{"compound": "orthorhombic ZnBe2Se3 (zinc beryllium selenide)", "space_group": "Imm2", "method": "DFT-HSE06", "calculated VBM–CBM gap [eV]": 3.39}
{"compound": "Nb2Si", "space_group": "I4/mcm", "method": "DFT-PBE", "calculated VBM–CBM gap [eV]": 0.00}
{"compound": "orthorhombic CsI2Br (cesium diiodobromide)", "space_group": "Pnma", "method": "r2SCAN+rVV10", "electron density-of-states effective mass [m0]": 3.26, "effective electron mass mn* in the direction of lowest mass [m0]": 1.32, "heaviest principal electron mass [m0]": 5.71, "energy separation to the next conduction band at the CBM [eV]": 0.00, "valence-band DOS effective mass [m0]": 9.70, "smallest principal effective mass of holes [m0]": 2.23}
{"compound": "trigonal Ga(NH3)H3 (ammonia gallane)", "space_group": "P-3", "method": "DFT-r2SCAN", "main component Vzz of the gallium EFG tensor [10²¹ V/m²]": 16.21, "ηQ(Ga)": 0.00, "ν_NQR(⁶⁹Ga) [MHz]": 33.51, "CQ(⁶⁹Ga) [MHz]": 67.01}
{"compound": "rhombohedral Ti2CH", "space_group": "R-3m", "method": "DFT-r2SCAN", "formation energy [eV atom⁻¹]": -0.79}
{"compound": "hexagonal Sr-Bi compound SrBi", "space_group": "P63/mmc", "system": "compare: mixture", "method": "RPBE against the same mixture", "RPBE energy relative to the mixture of competing phases [meV atom⁻¹]": -6}
{"compound": "monoclinic Cd2Ti3O8 (cadmium titanium oxide)", "space_group": "C2/m", "method": "DFT-r2SCAN", "atomic volume [Å³ per atom]": 12.0}
{"compound": "KLaPdO3", "space_group": "C2/m", "method": "DFT-HSE06", "calculated smallest direct gap [eV]": 2.58}